Calculated properties

HSE06 predicts that Br2 Fe1 I2 Li1 [C2, monoclinic] (remark: doubtful) has an average electron effective mass of 7.55 m₀.